{"compound": "Y4MgGa12", "space_group": "Im-3m", "method": "r2SCAN+rVV10", "bulk modulus [GPa]": 77}
{"compound": "Al7RuW12O48", "space_group": "P1", "method": "DFT (r2SCAN)", "shear modulus [GPa]": 40, "Young's modulus [GPa]": 92}
{"compound": "SrIrIn2", "space_group": "Cmcm", "method": "DFT (PBEsol)", "net moment [μB per atom]": 0.00}
{"compound": "DyAl2", "space_group": "Fd-3m", "method": "DFT (r2SCAN)", "spin polarisation of the current, negative for the minority spin [%]": 0.00, "lowest plasma frequency of any direction [eV]": 3.64, "highest plasma frequency of any direction [eV]": 3.64, "resistivity times mean free path [10⁻¹⁶ Ω m²]": 16.9, "resistivity times mean free path, along the best axis [10⁻¹⁶ Ω m²]": 16.9, "resistivity times mean free path, along the worst axis [10⁻¹⁶ Ω m²]": 16.9}
{"compound": "La4IrTe3", "space_group": "Cmmm", "method": "r2SCAN+rVV10", "elongation of the equilibrium shape": 1.01, "flatness of the equilibrium shape": 1.012, "share of the equilibrium shape on its main form of face [%]": 63, "mean surface energy of the equilibrium shape [J/m²]": 0.65, "formation energy of a 5 nm particle [eV per atom]": -1.370, "sphericity of the equilibrium shape": 0.84}
{"compound": "NaBi2FeO6", "space_group": "R3", "method": "r2SCAN+U", "largest atomic moment [μB]": 3.97, "magnetisation [T]": 0.00, "lead of parallel spins over the best other order [meV per magnetic atom]": -3}
{"compound": "CdZn2Se3", "space_group": "Cc", "method": "a fit to the RPA's screening (on r2SCAN's bands)", "inverse range of the screening [Å⁻¹]": 1.21}
{"compound": "SrCdSi2P4", "space_group": "I-4", "method": "DFT (r2SCAN)", "net moment [μB per atom]": 0.00}
{"compound": "Co4Be3Ge", "space_group": "P4/mmm", "system": "(113) surface plane, NM calculation", "method": "r2SCAN+rVV10", "work function [eV]": 4.83}
{"compound": "CaCN2", "space_group": "R-3m", "method": "hybrid DFT (HSE06)", "computed least direct gap [eV]": 5.68}
{"compound": "MgNiAl4", "space_group": "Pmma", "system": "(211) surface plane, NM calculation", "method": "DFT (r2SCAN)", "surface energy [J/m²]": 1.07}
{"compound": "HfRh2Au", "space_group": "P4/mmm", "system": "(212) surface plane", "method": "DFT (r2SCAN)", "work function [eV]": 4.49}